Within r2SCAN meta-GGA, Hf2CeO6 [Pca21] is found to have a total (electronic + ionic) dielectric constant of 29.5. Within r2SCAN+rVV10, Pb2PoSe [R-3m] is found to have a total (electronic + ionic) dielectric constant of 472.5. Within r2SCAN meta-GGA, double perovskite TaNdSr2O6 is found to have a total (electronic + ionic) dielectric constant of 30.1. In the lab, SrNd0.5Ta0.5O3 (alloy) shows a static permittivity of 32 (ceramic, microwave frequency). Ga2BaSe4 [Cccm] was studied in r2SCAN+rVV10, where its total (electronic + ionic) dielectric constant equals 9.1. Within r2SCAN meta-GGA, NaRbSiO3 [Aea2] is found to have a total (electronic + ionic) dielectric constant of 6.5. V2ZrO7 [R-3m] was studied in HSE06 hybrid DFT, where its total (electronic + ionic) dielectric constant equals 14.7. When V2ZrO7 (Pa-3) is measured, the static permittivity is 15.8 (298 K, above 10 MHz, ceramic with some porosity). Ga2PbS4 [I4] was studied in r2SCAN+rVV10, where its total (electronic + ionic) dielectric constant equals 29.3. Within HSE06 hybrid DFT, NbBiPb2O6 [R3] is found to have a total (electronic + ionic) dielectric constant of 30.0. K3BC2N2 [Imm2] was studied in r2SCAN+rVV10, where its total (electronic + ionic) dielectric constant equals 7.9. Within r2SCAN+rVV10, LiSbS2 [Cmc21] is found to have a total (electronic + ionic) dielectric constant of 22.8. CsLuS2 [P63/mmc] was studied in r2SCAN meta-GGA, where its total (electronic + ionic) dielectric constant equals 11.5. Within r2SCAN meta-GGA, tetragonal CdRbF3 is found to have a total (electronic + ionic) dielectric constant of 9.3. Within r2SCAN meta-GGA, ZnHfF6 [P312] is found to have a total (electronic + ionic) dielectric constant of 7.1. TaNa3O4 [C2/m] was studied in r2SCAN meta-GGA, where its total (electronic + ionic) dielectric constant equals 12.3. Within r2SCAN meta-GGA, PrGaO3 [Pnma] is found to have a total (electronic + ionic) dielectric constant of 21.2. As measured, it has a static permittivity of 24. AgPbMgF5 [C2/c] was studied in r2SCAN meta-GGA, where its total (electronic + ionic) dielectric constant equals 26.7. Within r2SCAN+rVV10, SnP2S6 [Fdd2] is found to have a total (electronic + ionic) dielectric constant of 7.7. Within HSE06 hybrid DFT, NaBeAs [P63/mmc] is found to have a total (electronic + ionic) dielectric constant of 11.1. V2Ca2O7 [C2/m] was studied in r2SCAN meta-GGA, where its total (electronic + ionic) dielectric constant equals 8.9. Within r2SCAN+rVV10, Ag2ZnTiS4 [I-4] is found to have a total (electronic + ionic) dielectric constant of 11.1. Within r2SCAN meta-GGA, TaLiN2 [R-3m] is found to have a total (electronic + ionic) dielectric constant of 334.1. HgCaB4O8 [P-1] was studied in HSE06 hybrid DFT, where its total (electronic + ionic) dielectric constant equals 6.5. Rb2KInF6 [I4/m] was studied in r2SCAN meta-GGA, where its total (electronic + ionic) dielectric constant equals 7.7. NaVMoO6 [P3] was studied in r2SCAN meta-GGA, where its total (electronic + ionic) dielectric constant equals 19.6. Within HSE06 hybrid DFT, CaS2C2N2 [C2/c] is found to have a total (electronic + ionic) dielectric constant of 8.0. ThIrSb [F-43m] was studied in r2SCAN meta-GGA, where its total (electronic + ionic) dielectric constant equals 28.1. Sr3As11P3 [P21] was studied in r2SCAN+rVV10, where its total (electronic + ionic) dielectric constant equals 16.1. Within r2SCAN meta-GGA, KNa2B3O6 [C2/c] is found to have a total (electronic + ionic) dielectric constant of 7.7. Within r2SCAN+rVV10, IrReAs2Te2 [P21] is found to have a total (electronic + ionic) dielectric constant of 31.5. AlBaNaH6 [F-43m] was studied in r2SCAN meta-GGA, where its total (electronic + ionic) dielectric constant equals 13.5. BiTeBr [Pnma] was studied in r2SCAN+rVV10, where its total (electronic + ionic) dielectric constant equals 35.0. ScTlSe2 [R-3m] was studied in r2SCAN+rVV10, where its total (electronic + ionic) dielectric constant equals 25.7.